Calculated properties

When cobalt zinc arsenide (Co6ZnAs4) [No. 187] is calculated with r²SCAN, the net magnetization is 0.23 Bohr magnetons per atom.
We ran HSE on Er4I5 [C2/m] (remark: 4f levels left out) and found that its calculated bandgap energy is 0.00 eV.